DFT results

CsHf4N5 (P6_3/mmc, hexagonal) | r2SCAN+rVV10 | bulk modulus B0: 167 GPa
Tl4MoO5 (I-4, tetragonal) | hybrid DFT (HSE06) | calculated lowest direct bandgap: 3.08 eV | calculated Eg^SOC: 2.52 eV
GdMg11Si12O36 (Pmm2, orthorhombic) | DFT (r2SCAN) | ΔHf: -2.78 eV/atom
Pt4AgSn5 (Cmcm) | DFT (r2SCAN) | bulk modulus B0: 123 GPa
TbNiGe (101) surface (Pnma, orthorhombic) | RPBE | ΔE_CO* (RPBE): -1.67 eV
VW8In (P4/nmm, tetragonal) | DFT (r2SCAN) | magnetic moment: 0.00 μB/atom
MnFe3Co4 (211) surface (Im-3m, cubic) | DFT (r2SCAN) | surface formation energy: 2.91 J/m2
MgPdBr6 (P-31c, trigonal) | DFT (r2SCAN) | shear modulus: 8 GPa | tensile modulus: 21 GPa
Al5Si18C20PN4 (Pm), (10-1) surface | DFT (r2SCAN) (remark: may be polar) | surface formation energy: 3.06 J/m2
aluminum monoxycarbide (110) surface (Pna2_1, orthorhombic) | DFT (r2SCAN) (remark: may be polar) | surface formation energy: 1.94 J/m2
Mg3NiO4 (Pm-3m, cubic) | r2SCAN+U | largest site-resolved magnetic moment: 1.65 Bohr magnetons | net magnetization: 0.00 T | energetic preference for ferromagnetism over the lowest-lying alternative ordering: -138 meV per magnetic atom
Cs3TiMo2(SO4)6 (P-1, triclinic) | r2SCAN+U | cell volume per atom: 15.9 Å³ per atom